{"formula": "Co2O", "sg": "Pnnm", "xc": "HSE06", "average DOS within approximately ±0.4 eV of the Fermi level [states/eV per atom]": 0.264, "spin polarization around the Fermi energy [%]": -49.61, "maximum local spin moment [Bohr magnetons]": 2.251}
{"formula": "Co6CdCu2Si3", "sg": "Cmmm", "xc": "r2SCAN", "remark": "doubtful: a missing or small moment may come from starting with too little spin, or none", "average DOS within approximately ±0.4 eV of the Fermi level [states/eV per atom]": 0.643}
{"formula": "Cu4As6N12O", "sg": "I-43m", "xc": "r2SCAN", "average DOS within approximately ±0.4 eV of the Fermi level [states/eV per atom]": 0.476, "spin polarization around the Fermi energy [%]": -63.50, "maximum local spin moment [Bohr magnetons]": 0.545}
{"formula": "BaVNiAs2", "sg": "I-4m2", "case": "↑↑ spin arrangement", "xc": "LDA", "average DOS within approximately ±0.4 eV of the Fermi level [states/eV per atom]": 0.625, "spin polarization around the Fermi energy [%]": 28.42, "maximum local spin moment [Bohr magnetons]": 0.921}